DFT results

Crystal; Case; Theory; Remark; Result
Sn substituting for Al at the Σ5 (310)[001] symmetric tilt grain boundary in CsCl-type RuAl; one solute atom per 0.84 nm²; r2SCAN; not checked against measurements; "change in ideal work of separation per segregant atom, Rice-Wang thermodynamic model, segregant remaining at its as-fractured site (negative if embrittling) -0.85 eV; ΔW_sep per unit area, no solute redistribution after cleavage -0.16 J m-2; energy to transfer the solute from a substitutional site in bulk RuAl to the free-surface site where cleavage leaves it -0.90 eV"
niobium at the (10-12)[1-210] symmetric tilt grain boundary in hcp ruthenium; 0.69 nm² per solute atom; PBEsol; only its sign in r2SCAN was checked against measurements; Rice-Wang change in cleavage work per impurity atom (negative when embrittling), impurity at its minimum-energy site on either cleaved surface 0.07 eV